Computed values

Compound; Symmetry; Method; Remark; Compression modulus [GPa]
Ba3SrO3; R3m; GGA-PBEsol; -; 37
tetragonal CaCu2GaGe; No. 107; PET-OMat-S (machine-learned potential); -; 72
trigonal ordered Mg0.25Cd0.75S0.25Te0.75; No. 156; GGA-PBEsol; -; 42
tetragonal SrMnRuP2; No. 119; GGA-PBEsol; not the ground state; 79
inverse perovskite Sc3AlC; -; r2SCAN meta-GGA; -; 106
PtNi2Si3; P4/mmm; HSE06 hybrid DFT; -; 191
AgCuGa2SeSTe2; P1; GGA-PBEsol; -; 59
tetragonal FeAgNi; No. 107; GGA-PBEsol; -; 162